Computed values

At the DFT (r2SCAN) level, an In atom (neighbours O at 2.09, 2.09, 2.15, 2.17 and 2.23 Å; nearest metal Ga at 3.20 Å; 2.42 Å from the defect) at interstitial H (charge +1; as a hydroxyl; nearest metals In at 2.4 Å, In at 2.6 Å, Ga at 2.9 Å, In at 3.0 Å and Ga at 3.1 Å) in non-crystalline InGaZnO₄ (remark: not checked against measurements; a learned potential made the glass; without the cell's charged background, about 0.2 eV higher per unit of positive charge; with the core hole its sign may differ) shows an initial-state ΔBE(In 1s) vs. the In mean in the defect-free film of 0.54 eV and an initial-state In 1s core-level binding energy shift relative to the same atom in the defect-free structure of 0.44 eV.